compound  theory  distance to the nearest Mg atom (at the easiest hop's saddle) [Å]  height above the clean surface's outermost atom (at the easiest hop's saddle) [Å]  magnitude of its Hirshfeld spin moment (at the easiest hop's saddle) [μB]
single hydrogen atom on the (0001) face of magnesium  r²SCAN+rVV10  1.89  1.00  0.00